{"formula": "trigonal BiInTe", "sg": "P-3m1", "xc": "r2SCANh", "formation energy [eV/atom]": -0.33}
{"formula": "BiIn4Te3", "sg": "I4/mmm", "xc": "r2SCAN+rVV10", "formation energy [eV/atom]": -0.31}
{"formula": "LaAgOTe", "sg": "P4/nmm", "xc": "r2SCAN", "formation energy [eV/atom]": -2.11}
{"formula": "monoclinic Pb2(SO4)F2", "sg": "C2/c", "xc": "r2SCAN+rVV10", "formation energy [eV/atom]": -1.96}